First-principles data

According to isotropic Eliashberg theory in r2SCAN, LaZn2 intermetallic in Imma, No. 74 has a superconducting temperature by isotropic Eliashberg theory in r2SCAN, with any correction for spin-orbit coupling of 6.1 K.